Calculated properties

| crystal | case | functional | remark | minimum E_seg with respect to an equivalent bulk Al3Sc site (negative if bound) [eV] |
|---|---|---|---|---|
| C_i at the Σ5(210)[001] STGB in L1_2 Al3Sc | 0.89 solute atoms per nm² | DFT (PBEsol) | not checked against measurements | -0.37 |